First-principles data

With LAK on r2SCAN geometries, we obtain for an O atom (bonded to 4 In; 3.47 Å from the defect) at an O vacancy holding one H (charge +1; as H on metal; the missing O was bonded to 2 In and 1 Ga; nearest metals In at 1.9 Å, In at 2.1 Å, Ga at 2.6 Å, Ga at 3.1 Å and Ga at 3.3 Å) in amorphous ternary oxide containing indium and gallium in a mole ratio of 2 to 1 (remark: such values missed their lab check; a learned potential made the glass) a quadrupole coupling C_Q of ¹⁷O of 1.43 MHz.